{"formula": "otherwise H-saturated Ge(110)", "case": "reaction SiH2I2(g) → SiH2I* + I* (dissociative adsorption) at two bonded surface atoms (bare Ge and bare Ge), 1.36 nm² supercell", "xc": "rev-vdW-DF2//r²SCAN+rVV10", "remark": "r2SCAN+rVV10 missed its lab check on barriers", "activation energy from the adsorbed state [eV]": 0.22, "energy of the transition state above the separated reactants [eV]": -0.26, "reverse reaction barrier [eV]": 1.45, "overall energy barrier (largest rise from any state to a later one) [eV]": 0.22}
{"formula": "Si(100)-(2×1), with one H on each dimer atom", "case": "etch step (*Si)2(*SiH)SiH + H2O(g) + NH3(g) → (*Si)2(*SiH)Si(OH) + H2(g) + NH3(g) (H2O replacing H, with NH3 as the proton's relay), 1.18 nm² cell", "xc": "RPBE//r²SCAN+rVV10", "remark": "r2SCAN+rVV10 missed its lab check on barriers; the saddle may be that of another motion", "activation energy from the adsorbed state [eV]": 0.81, "ΔETS (relative to the separated reactants) [eV]": 0.84, "reverse activation barrier relative to the adsorbed products [eV]": 0.99, "maximum energy climb along the path through desorption, from any state to a later one [eV]": 0.88}
{"formula": "methylated amorphous SiO2 with 2.8 × 10¹⁴ Si-CH3/cm² and 1.4 × 10¹⁴ OH/cm² (SiOCH model)", "case": "reaction O-H* + BuCCH → O-(BuCCH·H)* (BuCCH = 1-hexyne), surface cell area 1.45 nm²", "xc": "ωB97M-V//r²SCAN+rVV10", "remark": "r2SCAN+rVV10 missed its lab check on barriers; one patch of a glass that a learned potential made; the slab may have a lower form", "activation barrier from the adsorbed state [eV]": 2.28, "saddle-point energy relative to the isolated reactants [eV]": 1.46}
{"formula": "Si(001)-(2×1)-Cl surface", "case": "reaction AsH3(g) + Cl* → AsH2* + HCl(g) (exchange with a surface group; the two bonds swap partners) at a surface Ge atom next to Ge, 2.36 nm² supercell", "xc": "RPBE//r²SCAN+rVV10", "remark": "not checked against measurements", "activation energy from the adsorbed state [eV]": 1.57, "energy of the transition state above the separated reactants [eV]": 1.64, "Ea,rev (from adsorbed products) [eV]": 0.57}
{"formula": "NH2/NH-terminated β-Si3N4(0001) (6.0 NH2/nm², 6.0 NH/nm²)", "case": "etch step (*N)2(*NH)Si(CF3) + HCl(g) → (*N)2(*NH)SiCl + CHF3(g) (HCl replacing CF3), cell area 1.50 nm²", "xc": "HSE06-D3(BJ)//r²SCAN+rVV10", "remark": "r2SCAN+rVV10 missed its lab check on barriers", "activation energy from the adsorbed state [eV]": 2.28, "ΔETS vs. isolated reactants [eV]": 2.06, "Ea,rev (from adsorbed products) [eV]": 3.73}
{"formula": "a-Al2O3 with a surface OH coverage of 7.2 per nm²", "case": "reaction C2H5S* + H* → EtSH at a full inhibitor layer of ethanethiol (bound by EtSH + OH* → C2H5S* + H2O; 4.5 per nm²), surface cell area 1.11 nm²", "xc": "ωB97M-V//r²SCAN+rVV10", "remark": "r2SCAN+rVV10 missed its lab check on layers' densities and losses; an unconfirmed saddle; one patch of a glass that a learned potential made; the slab has a lower form", "kinetic barrier [eV]": 0.90}
{"formula": "otherwise hydrogen-terminated silicon (001)-(2×1) with one gallium atom in the nearest equivalent top site not bonded to the reaction site", "case": "reaction SiH2Cl2(g) → SiH2Cl* + Cl* (dissociative adsorption) at the two atoms of one dimer (bare Si and bare Si), no H bonded to Ga, surface unit cell of 2.36 nm²", "xc": "rev-vdW-DF2//r²SCAN+rVV10", "remark": "r2SCAN+rVV10 missed its lab check on barriers", "activation energy from the adsorbed state [eV]": 0.12, "energy of the transition state above the separated reactants [eV]": -0.36, "reverse reaction barrier [eV]": 1.91, "overall energy barrier (largest rise from any state to a later one) [eV]": 0.12}
{"formula": "hydroxylated monoclinic HfO2(-111), with 2.3 terminal OH and 2.3 bridging OH per nm²", "case": "reaction O-H* + MoCl5 → O-MoCl4* + HCl (first ligand exchange), 1.31 nm² cell", "xc": "rev-vdW-DF2//r²SCAN+rVV10", "remark": "r2SCAN+rVV10 missed its lab check on barriers; a higher saddle may lie on the way; a lower path may exist; no saddle was found; other bonds change too", "forward barrier from the beginning of the reaction path [eV]": 1.06}